Crystal  Space group  Method  Result
Mg<sub>5</sub>Sn<sub>6</sub>  Immm, No. 71  DFT (r2SCAN)  5s orbital population per Sn atom (occupied states) 1.8; band center ε_5s − E<sub>F</sub> of occupied Sn states -7.11 eV; 5p orbital population per Sn atom (occupied states) 3.1; band center ε_5p − E<sub>F</sub> of occupied Sn states -2.95 eV
Zr<sub>2</sub>Ni<sub>2</sub>As<sub>3</sub>  C2/m, No. 12  DFT (r2SCAN)  4p orbital population per As atom (occupied states) 3.8; band center ε_4p − E<sub>F</sub> of occupied As states -4.14 eV
Ruddlesden–Popper Na<sub>2</sub>Gd<sub>2</sub>Ti<sub>3</sub>O<sub>10</sub>  -  DFT (r2SCAN)  2p orbital population per O atom (occupied states) 4.9; normalized first moment of the occupied O 2p projected density of states about the VBM -2.37 eV
Cr<sub>3</sub>NiB<sub>6</sub>  Amm2, No. 38  DFT (r2SCAN)  3d orbital population per Cr atom (occupied states) 5.1; band center ε_3d − E<sub>F</sub> of occupied Cr states -2.85 eV; 3d orbital population per Ni atom (occupied states) 8.7; band center ε_3d − E<sub>F</sub> of occupied Ni states -2.88 eV; 2p orbital population per B atom (occupied states) 2.6; band center ε_2p − E<sub>F</sub> of occupied B states -5.81 eV
Cs<sub>2</sub>CuHgBr<sub>5</sub>  Cmc2<sub>1</sub>, No. 36  r²SCAN+rVV10  5p orbital population per Cs atom (occupied states) 6.0; normalized first moment of the occupied Cs 5p projected density of states about the VBM -8.25 eV; 3d orbital population per Cu atom (occupied states) 9.9; normalized first moment of the occupied Cu 3d projected density of states about the VBM -0.64 eV; 5d orbital population per Hg atom (occupied states) 10; normalized first moment of the occupied Hg 5d projected density of states about the VBM -6.98 eV
Gd<sub>2</sub>WO<sub>6</sub>  P2/c, No. 13  DFT (r2SCAN)  2p orbital population per O atom (occupied states) 4.8; normalized first moment of the occupied O 2p projected density of states about the VBM -2.19 eV
Zr6CrBi2  P-62m  DFT (r2SCAN)  6p orbital population per Bi atom (occupied states) 3.7; band center ε_6p − E<sub>F</sub> of occupied Bi states -3.49 eV
Cr<sub>5</sub>Rh  P4/mmm, No. 123  DFT (r2SCAN)  3d orbital population per Cr atom (occupied states) 5.0; band center ε_3d − E<sub>F</sub> of occupied Cr states -2.47 eV; 4d orbital population per Rh atom (occupied states) 8.3; band center ε_4d − E<sub>F</sub> of occupied Rh states -2.97 eV
RbKCdBr<sub>4</sub>  P2<sub>1</sub>/m, No. 11  r²SCAN+rVV10  4p orbital population per Br atom (occupied states) 5.7; normalized first moment of the occupied Br 4p projected density of states about the VBM -1.13 eV
Ca<sub>6</sub>As<sub>2</sub>NS  P2<sub>1</sub>/c, No. 14  DFT (r2SCAN)  4s orbital population per As atom (occupied states) 1.8; band center ε_4s − E<sub>F</sub> of occupied As states -11.01 eV; 4p orbital population per As atom (occupied states) 4.9; band center ε_4p − E<sub>F</sub> of occupied As states -2.85 eV; 2p orbital population per N atom (occupied states) 4.9; band center ε_2p − E<sub>F</sub> of occupied N states -2.92 eV
Tl<sub>3</sub>Mo<sub>10</sub>O<sub>30</sub>  C2/m, No. 12  r²SCAN+U  6s orbital population per Tl atom (occupied states) 1.9; band center ε_6s − E<sub>F</sub> of occupied Tl states -4.07 eV; 6p orbital population per Tl atom (occupied states) 0.4; band center ε_6p − E<sub>F</sub> of occupied Tl states -5.16 eV; 4d orbital population per Mo atom (occupied states) 3.4; band center ε_4d − E<sub>F</sub> of occupied Mo states -6.13 eV
Cr<sub>4</sub>Si<sub>2</sub>O<sub>7</sub>Cl<sub>2</sub>  Pc, No. 7  r²SCAN+U  3p orbital population per Cl atom (occupied states) 5.6; normalized first moment of the occupied Cl 3p projected density of states about the VBM -3.75 eV
KTl<sub>2</sub>ReF<sub>8</sub>  P2/m, No. 10  DFT (r2SCAN)  3p orbital population per K atom (occupied states) 6.0; normalized first moment of the occupied K 3p projected density of states about the VBM -11.83 eV; 6s orbital population per Tl atom (occupied states) 1.9; normalized first moment of the occupied Tl 6s projected density of states about the VBM -2.83 eV; 6p orbital population per Tl atom (occupied states) 0.4; normalized first moment of the occupied Tl 6p projected density of states about the VBM -2.86 eV
SrCaCuO<sub>3</sub>  Imm2, No. 44  r²SCAN+U  3d orbital population per Cu atom (occupied states) 9.3; normalized first moment of the occupied Cu 3d projected density of states about the VBM -4.02 eV; 2p orbital population per O atom (occupied states) 5.3; normalized first moment of the occupied O 2p projected density of states about the VBM -2.25 eV
NiSn<sub>2</sub>F<sub>6</sub>  C2/c, No. 15  r²SCAN+U  3d orbital population per Ni atom (occupied states) 8.1; normalized first moment of the occupied Ni 3d projected density of states about the VBM -2.67 eV; 5s orbital population per Sn atom (occupied states) 1.8; normalized first moment of the occupied Sn 5s projected density of states about the VBM -3.17 eV; 5p orbital population per Sn atom (occupied states) 0.8; normalized first moment of the occupied Sn 5p projected density of states about the VBM -3.68 eV
La<sub>2</sub>CuAl<sub>3</sub>  P6<sub>3</sub>/mmc, No. 194  DFT (r2SCAN)  5d orbital population per La atom (occupied states) 2.5; band center ε_5d − E<sub>F</sub> of occupied La states -2.00 eV; 4f orbital population per La atom (occupied states) 0.2; band center ε_4f − E<sub>F</sub> of occupied La states -1.32 eV; 3d orbital population per Cu atom (occupied states) 9.7; band center ε_3d − E<sub>F</sub> of occupied Cu states -3.10 eV
CaScPt<sub>2</sub>Ga<sub>2</sub>  P-3m1, No. 164  DFT (r2SCAN)  3d orbital population per Sc atom (occupied states) 1.8; band center ε_3d − E<sub>F</sub> of occupied Sc states -2.53 eV; 5d orbital population per Pt atom (occupied states) 9.0; band center ε_5d − E<sub>F</sub> of occupied Pt states -3.41 eV; 4s orbital population per Ga atom (occupied states) 1.4; band center ε_4s − E<sub>F</sub> of occupied Ga states -6.54 eV
LaPdAl<sub>6</sub>  P4/mmm, No. 123  DFT (r2SCAN)  5d orbital population per La atom (occupied states) 2.2; band center ε_5d − E<sub>F</sub> of occupied La states -2.48 eV; 4f orbital population per La atom (occupied states) 0.2; band center ε_4f − E<sub>F</sub> of occupied La states -1.42 eV; 4d orbital population per Pd atom (occupied states) 9.3; band center ε_4d − E<sub>F</sub> of occupied Pd states -4.53 eV
LuRhZn<sub>4</sub>  F-43m, No. 216  DFT (r2SCAN)  3d orbital population per Zn atom (occupied states) 9.9; normalized first moment of the occupied Zn 3d projected density of states about the VBM -8.10 eV
BaY<sub>2</sub>PdO<sub>5</sub>  P4/mbm, No. 127  DFT (r2SCAN)  2p orbital population per O atom (occupied states) 5.0; normalized first moment of the occupied O 2p projected density of states about the VBM -2.58 eV
Hf<sub>2</sub>Cu<sub>2</sub>Ga<sub>3</sub>  C2/m, No. 12  DFT (r2SCAN)  4p orbital population per Ga atom (occupied states) 2.5; band center ε_4p − E<sub>F</sub> of occupied Ga states -3.72 eV
CrAg2Au8  P-1  DFT (r2SCAN)  3d orbital population per Cr atom (occupied states) 5.0; band center ε_3d − E<sub>F</sub> of occupied Cr states -1.61 eV; 4d orbital population per Ag atom (occupied states) 9.9; band center ε_4d − E<sub>F</sub> of occupied Ag states -4.66 eV; 5d orbital population per Au atom (occupied states) 9.8; band center ε_5d − E<sub>F</sub> of occupied Au states -4.41 eV
La<sub>7</sub>Pd<sub>17</sub>P<sub>12</sub>  C2/m, No. 12  DFT (r2SCAN)  5d orbital population per La atom (occupied states) 2.1; band center ε_5d − E<sub>F</sub> of occupied La states -3.04 eV; 4f orbital population per La atom (occupied states) 0.2; band center ε_4f − E<sub>F</sub> of occupied La states -2.28 eV; 4d orbital population per Pd atom (occupied states) 9.2; band center ε_4d − E<sub>F</sub> of occupied Pd states -3.56 eV
Zr<sub>2</sub>NiBi  P2<sub>1</sub>/m, No. 11  DFT (r2SCAN)  4d orbital population per Zr atom (occupied states) 3.1; band center ε_4d − E<sub>F</sub> of occupied Zr states -1.94 eV; 3d orbital population per Ni atom (occupied states) 8.8; band center ε_3d − E<sub>F</sub> of occupied Ni states -2.32 eV; 6s orbital population per Bi atom (occupied states) 1.6; band center ε_6s − E<sub>F</sub> of occupied Bi states -11.80 eV